{"formula": "gas-phase reaction between WF6 and SiCl2 yielding the insertion product W(SiCl2F)F5", "xc": "ωB97X-D3(BJ)", "Hirshfeld atomic charge q(W) in the product [e]": 0.83, "Hirshfeld atomic charge q(Si) in the product [e]": 0.31}
{"formula": "gas-phase oxidative addition WCp2 + CH3OH → WH(CH3O)Cp2", "xc": "ωB97X-D3(BJ)", "Hirshfeld atomic charge q(W) in the product [e]": 0.33}
{"formula": "gas-phase reaction WCl5 + cyclo[CH2SiH2CH2SiH2] → W(CH2SiH2CH2SiH2Cl)Cl4", "case": "second reactant: a molecular model of a carbosilane ring of two Si; surface modeled: a low-k organosilicate", "xc": "ωB97X-D3(BJ)", "Hirshfeld atomic charge q(W) in the product [e]": 0.53, "q_Hirshfeld(Si) at the reaction site in the product [e]": 0.33}
{"formula": "the gas-phase addition WOF4 + H2O → W(OH)2F4", "xc": "ωB97X-D3(BJ)", "Hirshfeld atomic charge q(W) in the product [e]": 0.93}